Simulation summary

Compound, Symmetry, Functional, Result, lab value
TlBeMnS3, Cmcm, HSE, calculated band gap 0.7 eV, -
LaRh6Ga12, R-3m, r²SCAN, mean interband ε2 from 800 to 2500 nm 37, -
PdF2-type zinc difluoride, -, r2SCAN + spin-orbit coupling, r2SCAN gap with the coupling 4.30 eV, ZnF2 (P42/mnm): band gap = 7.0 eV
TlScSn2Br8, P-1, r2SCAN+rVV10, mean Bader charge (Tl) 0.72 e; mean Bader charge (Sc) 1.91 e; mean Bader charge (Sn) 1.21 e; mean Bader charge (Br) -0.63 e, -
Ti2Ni2RhIrGa2, P-4m2, r²SCAN, mean Bader basin volume (Ti) 9.1 Å³; mean Bader basin volume (Ni) 12.9 Å³; mean Bader basin volume (Rh) 18.5 Å³; mean Bader basin volume (Ir) 20.9 Å³; mean Bader basin volume (Ga) 12.2 Å³, -
La4NiSn3, Pmm2, HSE, calculated band gap 0.0 eV, -
Sr2MgSn2, C2/m, r²SCAN, interband ε2 (0.5 eV) 8.5; interband ε2 (0.75 eV) 8.8; interband ε2 (1 eV) 8.9; interband ε2 (1.25 eV) 13; interband ε2 (1.5 eV) 17; interband ε2 (2 eV) 20, -
Hf6NiGe2, P-62m, r²SCAN, absorption of a small sphere in water (400 to 700 nm) 15 μm²/μm³; absorption of a small sphere in water (700 to 1350 nm) 5.3 μm²/μm³, -
YRu4Sn6, I-42m, r²SCAN, "electrons per atom (filled shells, Sn 5p) 2.5; band centre from the Fermi level (filled shells, Sn 5p) -2.78 eV", -
Y2InAl2, Cmmm, r²SCAN, nearest neighbours (Al–Al) 2.65 Å; nearest neighbours (In–Al) 2.94 Å; nearest neighbours (Y–Al) 3.10 Å, -
Nb4AlC3, P63/mmc, r²SCAN, mean Bader basin volume (Nb) 12.8 Å³; mean Bader basin volume (Al) 18.6 Å³; mean Bader basin volume (C) 11.3 Å³, -
ThCo9Si2, I41/amd, r²SCAN, density 9.03 g/cm³, -
Ca3SiO4Br2, P-1, HSE, calculated least direct gap 5.75 eV; calculated band gap with spin-orbit coupling 5.70 eV, -
La2Y3In4, P21/c, r²SCAN, elastic constant (C11) 86.8 GPa; elastic constant (C12) 46.3 GPa; elastic constant (C13) 33.7 GPa; elastic constant (C22) 85.7 GPa; elastic constant (C23) 34.6 GPa; elastic constant (C33) 95.0 GPa, -
Na2Ce2Cl7, Imm2, r2SCAN+U, net magnetic moment 0.3 μB/atom, -
K2SCl6, Fm-3m, HSE, calculated band gap 2.6 eV, -